DFT results

With optB88-vdW//rev-vdW-DF2, we obtain for the reaction H2O* → OH* + H* on Ru(10-15) precovered with 1.8 (Cp) per nm² (1.69 nm² cell) (remark: the same calculation in rev-vdW-DF2 missed its lab check on clean surfaces' barriers; the clean surface's cell may differ in width) a transition-state destabilisation relative to the clean surface, both energies referenced to the gas (positive = less stable) of 0.25 eV.